rev-vdW-DF2 run on CH₃N(CH₃)CH₂CHN(CH₃)CH₃ adsorbed on δ-Ni₂Si(100) (b < a < c setting) with Ni termination finished: shortest N–Ni bond length between adsorbate and surface = 2.01 Å, shortest C–Ni bond length between adsorbate and surface = 1.95 Å, longest C–N bond in the adsorbed species = 1.49 Å, C–C bond distance in the adsorbate = 1.51 Å
rev-vdW-DF2 run on NO/NiAl(110) with mixed Al/Ni termination finished: shortest N–Ni bond length between adsorbate and surface = 1.90 Å, shortest N–Al bond length between adsorbate and surface = 1.94 Å, shortest O–Al bond length between adsorbate and surface = 1.86 Å, intramolecular N–O bond length of the adsorbed species = 1.44 Å
rev-vdW-DF2 run on (dimethylamino)trimethylsilane adsorbed on clean Ni(111), 1.20 intact molecules per nm² finished: shortest bond from adsorbate N to surface Ni = 2.18 Å
r²SCAN+rVV10 run on Hf(NEtMe)4 adsorbed on bare NiSi(010), in the setting Pnma, whose b is the shortest axis, 0.44 intact molecules per nm² (remark: the thin slab distorts; the surface is metastable, as it has a lower form) finished: shortest bond from adsorbate N to surface Ni = 2.06 Å, shortest bond from adsorbate N to surface Si = 1.93 Å, largest Δr(Hf–N) upon adsorption = 0.237 Å, largest Δr(C–N) upon adsorption = 0.050 Å, largest Δr(C–H) upon adsorption = -0.017 Å